Computed values

When the band of the symmetric Ga-O stretch of OH bonded to Ga (mixed with the Ga-O stretch of O bonded to Ga and Si; one mode per cell) at the reacting site before the step Ga-O-H* + HfCl4 → Ga-O-HfCl3* + HCl (earlier: GaMe3 binds at O-H and loses Me as CH4, then H2O replaces the grafted group's Me with OH, releasing CH4 (twice)) on OH-terminated α-cristobalite SiO$_{2}$(101) with 4.9 single Si-OH groups per nm² (slab model with a cell area of 1.6 nm²) is calculated with DFT-PBEsol (remark: such values missed their lab check in r2SCAN+rVV10; another conformer than in r2SCAN+rVV10; less sure, as it couples to atoms that were held), the harmonic wavenumber is 574 1/cm.